Computed values

When RbTlZn2P2 in P-3m1, no. 164 is calculated with PET-OMat-S (machine-learned potential), the GH is 20.59 GPa, the Hill Young's modulus EH is 51.95 GPa, the C11 is 94.61 GPa, the C12 is 31.41 GPa, the C13 is 16.33 GPa and the C33 is 41.56 GPa. We ran GFN1-xTB (tight binding) on In6GaAlN8 in P3m1, no. 156 and found that its GH is 32.97 GPa, its Hill Young's modulus EH is 87.20 GPa, its C11 is 130.0 GPa, its C12 is 60.41 GPa, its C13 is 52.57 GPa and its C33 is 145.2 GPa. We ran MACE-MPA-0 (machine-learned potential) on CrPd2Zn6 in C2/m, no. 12 and found that its GH is 27.81 GPa, its Hill Young's modulus EH is 75.98 GPa, its Poisson's ratio νH in the Hill approximation is 0.366, its polycrystalline longitudinal sound velocity is 3.993 km/s, its transverse elastic wave velocity in the polycrystal is 1.835 km/s and its elastic-constant Debye temperature TD is 251.4 K. We ran EAM (force field) on Co3Cu5 in P4/mmm, no. 123 and found that its GH is 57.87 GPa, its Hill Young's modulus EH is 151.5 GPa, its C11 is 241.4 GPa, its C12 is 53.41 GPa, its C13 is 109.4 GPa and its C33 is 165.8 GPa. We ran PBEsol on TiAl7 in Fm-3m (remark: doubtful) and found that its GH is 36.96 GPa, its Hill Young's modulus EH is 98.21 GPa, its C44 is 40.14 GPa, its Poisson's ratio νH in the Hill approximation is 0.329, its polycrystalline longitudinal sound velocity is 6.851 km/s and its transverse elastic wave velocity in the polycrystal is 3.462 km/s. We ran PET-MAD-S 1.6 (machine-learned potential) on NbAuIn in P63/mmc, no. 194 (using the NbAuAl cell parameters) and found that its GH is 82.38 GPa, its Hill Young's modulus EH is 219.7 GPa, its C11 is 380.0 GPa, its C12 is 216.3 GPa, its C13 is 130.7 GPa and its C33 is 303.4 GPa. We ran EAM (force field) on TaAu3 in P-6m2, no. 187 and found that its GH is 14.01 GPa, its Hill Young's modulus EH is 40.75 GPa, its C11 is 170.4 GPa, its C12 is 159.7 GPa, its C13 is 110.6 GPa and its C33 is 218.7 GPa. When Sc3BiTe2 in Immm, no. 71 is calculated with PET-OMAD-S (machine-learned potential), the GH is 37.53 GPa, the Hill Young's modulus EH is 96.09 GPa, the Poisson's ratio νH in the Hill approximation is 0.280, the polycrystalline longitudinal sound velocity is 4.294 km/s, the transverse elastic wave velocity in the polycrystal is 2.373 km/s and the elastic-constant Debye temperature TD is 269.6 K.